LaZnGaAl2 in I-4m2; r2SCAN; imaginary part of the interband dielectric function at 0.5 eV: 82; imaginary part of the interband dielectric function at 0.75 eV: 51; imaginary part of the interband dielectric function at 1 eV: 43; imaginary part of the interband dielectric function at 1.25 eV: 37; imaginary part of the interband dielectric function at 1.5 eV: 33; imaginary part of the interband dielectric function at 2 eV: 30
IrMg₃Sn₃ in P6₃/mmc; r2SCAN; imaginary part of the interband dielectric function at 0.5 eV: 127; imaginary part of the interband dielectric function at 0.75 eV: 58; imaginary part of the interband dielectric function at 1 eV: 33; imaginary part of the interband dielectric function at 1.25 eV: 30; imaginary part of the interband dielectric function at 1.5 eV: 33; imaginary part of the interband dielectric function at 2 eV: 27
C15 LaRh₂; r2SCAN; imaginary part of the interband dielectric function at 0.5 eV: 64; imaginary part of the interband dielectric function at 0.75 eV: 60; imaginary part of the interband dielectric function at 1 eV: 54; imaginary part of the interband dielectric function at 1.25 eV: 47; imaginary part of the interband dielectric function at 1.5 eV: 43; imaginary part of the interband dielectric function at 2 eV: 23
tantalum triselenide (TaSe₃) in P2₁/m; r2SCAN+rVV10; imaginary part of the interband dielectric function at 3 eV: 6.9; imaginary part of the interband dielectric function at 5 eV: 11
Ti4CAs2N in P-3m1; r2SCAN; imaginary part of the interband dielectric function at 3 eV: 16; imaginary part of the interband dielectric function at 5 eV: 9.9
Sc2Fe3Ru in R-3m; r2SCAN; imaginary part of the interband dielectric function at 0.5 eV: 57; imaginary part of the interband dielectric function at 0.75 eV: 46; imaginary part of the interband dielectric function at 1 eV: 38; imaginary part of the interband dielectric function at 1.25 eV: 36; imaginary part of the interband dielectric function at 1.5 eV: 36; imaginary part of the interband dielectric function at 2 eV: 23
La2Pd6Ga in P-3m1; r2SCAN; imaginary part of the interband dielectric function at 0.5 eV: 45; imaginary part of the interband dielectric function at 0.75 eV: 23; imaginary part of the interband dielectric function at 1 eV: 19; imaginary part of the interband dielectric function at 1.25 eV: 17; imaginary part of the interband dielectric function at 1.5 eV: 19; imaginary part of the interband dielectric function at 2 eV: 21
AlNi₂Sr in P6₃/mmc; r2SCAN; imaginary part of the interband dielectric function at 0.5 eV: 13; imaginary part of the interband dielectric function at 0.75 eV: 5.4; imaginary part of the interband dielectric function at 1 eV: 21; imaginary part of the interband dielectric function at 1.25 eV: 15; imaginary part of the interband dielectric function at 1.5 eV: 12; imaginary part of the interband dielectric function at 2 eV: 10